DFT results

r²SCAN+rVV10 predicts that the reaction OH* + tBuOH → OtBu* + H2O (surface group's replacement) on hydroxylated bixbyite In₂O₃(111) with 3.4 bridging OH/nm² (in-plane supercell area 1.78 nm²) (remark: the product isn't quite the equation's) has an In–O distance for the bond formed in the reaction, in the product of 2.26 Å. r²SCAN+rVV10 predicts that the reaction O-In(NMe2)2* + H2O → O-In(NMe2)(OH)* + HNMe2 (co-reactant's ligand exchange; following O-H* + In(NMe2)3 → O-In(NMe2)2* + HNMe2; the grafted In is bonded to one O and one OH of the surface) on hydroxylated (110) face of rutile SnO₂ with 4.7 terminal OH and 4.7 bridging OH per nm² (in-plane supercell area 1.29 nm²) (remark: sensitive to the slab's thickness; the starting fragment isn't quite the equation's) has an In–O distance for the bond formed in the reaction, in the product of 1.99 Å.